Computed values

Cs2Al2O(AsO4)2 in No. 2 by DFT (r2SCAN) → elastic constant (C11) 61.8 GPa, elastic constant (C12) 13.7 GPa, elastic constant (C13) 18.6 GPa, elastic constant (C22) 88.4 GPa, elastic constant (C23) 16.7 GPa, elastic constant (C33) 36.7 GPa
Cs2SnOS2 in C2/m by r2SCAN+rVV10 shifted to the HSE06 gap → onset of direct absorption at 1 per μm 3.72 eV, calculated onset above band gap 0.22 eV, onset of direct absorption at 10 per μm 4.38 eV, direct absorption at 589 nm 0.00 per μm, efficiency of an ideal solar cell 0.5 μm thick by direct absorption 0.5 %
La8CoRuPt2 in No. 10 by DFT (r2SCAN) → plasma frequency 2.46 eV, rms Fermi velocity 3.16 ×10⁵ m/s, resistivity times mean free path 27.3 ×10⁻¹⁶ Ω m², lowest plasma frequency 2.16 eV, highest plasma frequency 2.94 eV, resistivity times mean free path along best axis 19.4 ×10⁻¹⁶ Ω m²
RbBrCl2 in R-3m by r2SCAN+rVV10 → elastic constant (C11) 29.2 GPa, elastic constant (C12) 12.9 GPa, elastic constant (C13) 5.7 GPa, elastic constant (C33) 50.5 GPa, elastic constant (C44) 7.1 GPa, elastic constant (C14) 4.0 GPa
BaHgSn2Br8 in P-1 by r2SCAN+rVV10 → mean Bader charge (Ba) 1.59 e, mean Bader charge (Hg) 0.76 e, mean Bader charge (Sn) 1.20 e, mean Bader charge (Br) -0.59 e
Ba2PdZn4Ga3 in No. 115 by DFT (r2SCAN) → reflectance (450 nm) 52 %, reflectance (550 nm) 54 %, reflectance (633 nm) 61 %, reflectance (650 nm) 60 %
Ca2PtIn in Amm2 by DFT (r2SCAN) → reflectance (450 nm) 50 %, reflectance (550 nm) 49 %, reflectance (633 nm) 49 %, reflectance (650 nm) 54 %
Ca2CuAuP2 in P-6m2 by DFT (r2SCAN) → states at the Fermi level per eV per atom of its element (Ca 3d) 0.16, states at the Fermi level per eV per atom of its element (Cu 3d) 0.005, states at the Fermi level per eV per atom of its element (Au 5d) 0.014, states at the Fermi level per eV per atom of its element (P 3p) 0.030